First-principles data

The (10-10) surface of LaNiAl4Ge2 (space group R-3m) (3.6 Å film) was studied in HSE06, where its E_vac − EF equals 4.3 eV.

Li substituting for Nb (3-fold site) in hexagonal perovskite Ba5Nb4O15 (1 out of 4) was studied in r²SCAN, where its cell length a equals 5.799 angstrom, its c-axis lattice parameter equals 12.10 angstrom and its change in average atomic volume equals 1.947 %.

Au1 In1 Te3 Zr1 (space group Cmcm) was studied in PET-OMat-S (machine-learned potential), where its volume equals 29 Å^3/atom.

Within LDA, Hf2Pd9Bi (space group P4/mmm) is found to have an average DOS within approximately ±0.4 eV of the Fermi level of 0.327 states/eV per atom.

Within PBEsol+DMFT, a 2D sheet of Ca1 Cl6 Mn1 (space group C2) (1L) is found to have a largest paramagnetic-state d-shell local moment at long times of 3.235 μ_B and a max. d-shell μ_inst of 3.445 μ_B.

Cd1 Cu1 Gd1 (space group P-62m) was studied in HSE03, where its theoretical E_gap equals 0.0 eV.

Within HSE06, La substituting for Ca in Ca1 Nb1 Pd6 (space group P4/mmm) (1 out of 4) is found to have an average DOS within approximately ±0.4 eV of the Fermi level of 0.166 states/eV per atom.

Within WC, a (11-20) slab of Ba1 Br6 Ca2 (space group P-31m) (14.7 Å thick film) is found to have an IP of 7.0 eV.

A 2D sheet of 1T-cobalt diselenide (3 monolayers) was studied in HSE06, where its average DOS within approximately ±0.2 eV of the Fermi level equals 0.347 states/eV per atom.

A neutral Al-on-Zn antisite in TiCu4ZnAl2 (space group P4/mmm) (32-atom cell, from the pure elements) was studied in r2SCAN+D3(BJ)-ATM (remark: doubtful: it includes the strain energy of another functional's geometry), where its E_f equals -0.3 eV.

Br1 Cl4 Cs2 I1 Ir1 (space group I4mm) was studied in MACE-MPA-0 (machine-learned potential), where its transverse sound velocity vt of the polycrystalline aggregate equals 1.099 km/s and its Debye temperature derived from elastic moduli equals 110.0 K.

Within TASK, BaSnF6 (space group Fm-3m) is found to have a theoretical min. direct gap of 8.617 eV.

hafnium tritelluride (space group P21/m) was studied in rVV10, where its average DOS within approximately ±0.4 eV of the Fermi level equals 0.334 states/eV per atom.

Within HSE06, a neutral Al monovacancy (next to 1 N) in Al2 In3 N1 P4 (space group Cm) (30-atom supercell, elemental reference states) (remark: doubtful: it includes the strain energy of another functional's geometry) is found to have an E_f of 4.1 eV.

A neutral W monovacancy (site 2 of 2) in Nb1 Si8 W3 (space group P4/mmm) (48-atom supercell, elemental reference states) was studied in PET-OMat-S (machine-learned potential), where its E_f equals 3.7 eV.

A (100) slab of Co3 Ni1 (space group Pmmn) (6.0 Å thick film) was studied in r²SCAN, where its average DOS within approximately ±0.2 eV of the Fermi level equals 0.664 states/eV per atom, its spin polarisation near the Fermi level equals -63.01 % and its maximum atom-resolved spin moment equals 1.902 μ_B.

A 2D sheet of Cr1 Cu2 Se4 was studied in r2SCAN+rVV10, where its IP equals 5.1 eV.

Pt1 V7 (space group I4/mmm) was studied in MACE-MPA-0 (machine-learned potential), where its lowest zone-center optical phonon frequency (negative if imaginary) equals 123.5 cm⁻¹.

Within MACE-MPA-0 (machine-learned potential), a (111) slab of tantalum dihydride (space group Fm-3m) (10.4 Å thick film) is found to have a surface energy γ of 1.0 J/m2.

Within r2SCAN+rVV10, a (10-10) slab of Co3 Fe2 Ga1 (space group P-3m1) (6.9 Å thick film) is found to have an average DOS within approximately ±0.2 eV of the Fermi level of 0.416 states/eV per atom and a maximum atom-resolved spin moment of 3.197 μ_B.

Within PBEsol+SOC, a (001) slab of Au6 Mn2 Pd3 (space group C2/m) (9.8 Å thick film) is found to have a surface energy γ of 1.7 J/m2.

Ag3 Au4 In2 (space group C2/m) was studied in HSE06, where its average DOS within approximately ±0.2 eV of the Fermi level equals 0.246 states/eV per atom.

Nb1 Ni2 Ti1 Zn2 (space group P-3m1) was studied in HSE06, where its theoretical E_gap equals 0.0 eV.

A neutral S monovacancy (site 4 of 4) in S8 Sn1 V1 W2 (space group Imm2) (cell size N_atoms = 24) was studied in vdW-DF-cx, where its average DOS within approximately ±0.4 eV of the Fermi level equals 0.174 states/eV per atom, its spin polarisation near the Fermi level equals 40.34 %, its net spin magnetisation per cell equals 1.734 μ_B and its maximum atom-resolved spin moment equals 1.069 μ_B.

A (100) slab of Hf1 Si1 Ta1 (space group P4/nmm) (5.7 Å thick film) was studied in PBEsol, where its average DOS within approximately ±0.2 eV of the Fermi level equals 1.054 states/eV per atom.

Within rVV10, a sheet of NbMoS3Se (space group Cm) (1 layer) is found to have an electron affinity (EA) of 5.8 eV.

Within HSE06, Sc2V2GeSi (space group P4mm) is found to have an average DOS within approximately ±0.4 eV of the Fermi level of 0.436 states/eV per atom, a spin polarisation near the Fermi level of 31.65 % and a maximum atom-resolved spin moment of 0.249 μ_B.

Fe substituting for Zn in orthorhombic perovskite zinc metagermanate (1 out of 8) was studied in EV93, where its theoretical largest energy gap near the Fermi level equals 1.211 eV and its theoretical energy gap between occupied and unoccupied states equals 0.000 eV.

Within SG4, La6Ag6BiSb5 (space group P321) (middle pair) (remark: doubtful: it includes the strain energy of another functional's geometry) is found to have a pairwise interaction energy ΔE_int (positive = repulsive) of -0.013 eV.

A (100) slab of Ca1 Sc2 Zn9 (space group C2/m) (8.5 Å thick film) was studied in r2SCAN+D3(BJ), where its E_vac − EF equals 3.9 eV.

Within r2SCAN+SOC, the (010) surface of ScMo5 (space group Cmmm) (9.6 Å film) is found to have an average DOS within approximately ±0.2 eV of the Fermi level of 1.430 states/eV per atom.

Within HSE06, a (110) slab of Al1 Ru2 Si1 (space group P4/mmm) (8.3 Å thick film) is found to have an E_vac − EF of 4.8 eV.